Computed values

GGA-PBEsol gives NbZr2C (Cmcm) an a-axis length of 3.137 Å, a b lattice parameter of 10.91 Å, a lattice parameter c of 7.576 Å, a mass per unit volume of 7.364 g/cc, a mean nearest-neighbour distance of 2.341 Å and a shortest C–neighbor distance in the first coordination shell of 2.201 Å.